DFT results

Within LAK, Sr2CuO2Cl2 in I4/mmm (remark: doubtful: it includes the strain energy of another functional's geometry) is found to have a ΔEf of -2.45 eV per atom. CdTaNO2 in P4mm, No. 99 was studied in PBEsol, where its ΔEf equals -1.44 eV per atom. Within RPA@r2SCAN, Ti2PdNi3Al2 in P3m1, No. 156 is found to have a ΔEf of -0.55 eV per atom. Pt5Al6 in Immm was studied in PBEsol, where its ΔEf equals -0.93 eV per atom. Within MACE-MPA-0 (machine-learned potential), Mn5In in Cmmm, No. 65 is found to have a ΔEf of 0.13 eV per atom. CuAl2PTe2 in I-4m2, No. 119 was studied in LDA, where its ΔEf equals -0.37 eV per atom. CoAl2 in Fm-3m, No. 225 was studied in MACE-MPA-0 (machine-learned potential), where its ΔEf equals -0.29 eV per atom. Within LDA, TiRhCoCu in F-43m, No. 216 is found to have a ΔEf of -0.33 eV per atom. ordered Hg0.25Zn0.75S in Amm2, No. 38 (Ima2 order) was studied in r2SCAN, where its ΔEf equals -0.76 eV per atom. Ga3AlNAs3 in P3m1, No. 156 was studied in SCAN (remark: doubtful: it includes the strain energy of another functional's geometry), where its ΔEf equals -0.23 eV per atom. Within PBEsol, MgCdZnSnS4 in I-4, No. 82 is found to have a ΔEf of -0.71 eV per atom. NiTa2H12 in P-1, No. 2 was studied in r2SCAN+rVV10, where its ΔEf equals 0.13 eV per atom. Within PBEsol, CrNbO3 in R-3, No. 148 is found to have a ΔEf of -2.18 eV per atom. Within PBEsol, sodium aurate in C2/m, No. 12 is found to have a ΔEf of -0.84 eV per atom. BaSrHfS4 in Cmmm, No. 65 was studied in r2SCAN, where its ΔEf equals -2.19 eV per atom. ScNbMn4 in P4/mmm, No. 123 was studied in RPA@PBEsol (remark: doubtful: it includes the strain energy of another functional's geometry), where its ΔEf equals 0.07 eV per atom. CuSiBiS in R3m, No. 160 was studied in HSE06, where its ΔEf equals -0.13 eV per atom. Within SevenNet-0 (machine-learned potential), MgIrF6 in R-3 is found to have a ΔEf of -2.22 eV per atom. Hf2BiAs in R-3m was studied in RPA@r2SCAN, where its ΔEf equals -0.56 eV per atom. Cr3NbHf2N6 in P3m1, No. 156 was studied in MACE-MPA-0 (machine-learned potential), where its ΔEf equals -0.99 eV per atom. K3Mg2F7 in I4/mmm, No. 139 was studied in LAK (remark: doubtful: it includes the strain energy of another functional's geometry), where its ΔEf equals -3.58 eV per atom. WFe3 in P4/mmm, No. 123 was studied in r2SCAN, where its ΔEf equals 0.10 eV per atom. Ce2ZnNiN in P4/mmm, No. 123 was studied in PBEsol, where its ΔEf equals -0.40 eV per atom. ZrSnPtSe6 in P3m1, No. 156 was studied in r2SCAN-L (remark: doubtful: it includes the strain energy of another functional's geometry), where its ΔEf equals -0.76 eV per atom. Ba3V2O3S4 in P63, No. 173 was studied in r2SCAN+rVV10 (remark: doubtful: it includes the strain energy of another functional's geometry), where its ΔEf equals -2.48 eV per atom. ordered InAs0.25Sb0.75 in I-42m, No. 121 was studied in PET-OMat-S (machine-learned potential), where its ΔEf equals -0.14 eV per atom. Li2GeTe3 in Imm2, No. 44 was studied in LDA, where its ΔEf equals -0.46 eV per atom. TiPtSn in P63/mmc, No. 194 was studied in HSE06 (remark: doubtful: it includes the strain energy of another functional's geometry), where its ΔEf equals -0.73 eV per atom. Within rVV10, Mn3Al2Ge in Cmmm, No. 65 is found to have a ΔEf of -0.16 eV per atom. Sc4CoPd2Zn in R-3m was studied in PBEsol, where its ΔEf equals -0.62 eV per atom. Within LDA, Ga6As5Sb in P3m1, No. 156 is found to have a ΔEf of -0.27 eV per atom. WMo4C3 in I4/mcm, No. 140 was studied in r2SCAN, where its ΔEf equals 0.39 eV per atom.